Calculated properties

Calculations on Ag2CuMnO4 in P2/m with r2SCAN+U (remark: without LO-TO splitting) yield a highest Γ-point phonon frequency of 689 1/cm.

Calculations on electrons in ordered Ba0.75Sr0.25Si2O2N2 in P1 with HSE06+SOC yield a peak thermoelectric power factor per relaxation time at 300 K of 4.3 ×10¹⁰ W/(m K² s), a peak thermoelectric power factor per relaxation time at 600 K of 7.9 ×10¹⁰ W/(m K² s) and a peak thermoelectric power factor per relaxation time at 900 K of 11 ×10¹⁰ W/(m K² s).

With r2SCAN meta-GGA, we obtain for SrZn(AsO4)(OH) in P212121 an elastic constant C44 of 33.4 GPa, an elastic constant C55 of 35.3 GPa and an elastic constant C66 of 46.7 GPa.

With r2SCAN+rVV10, we obtain for BiAsTeSe2 in R3m a lattice vibrational free energy at 50 K of 18 meV per atom, a lattice vibrational free energy at 100 K of 11 meV per atom, a lattice vibrational free energy at 200 K of -18 meV per atom, a lattice vibrational free energy at 298 K of -59 meV per atom, a lattice vibrational free energy at 600 K of -228 meV per atom and a lattice vibrational free energy at 1000 K of -513 meV per atom.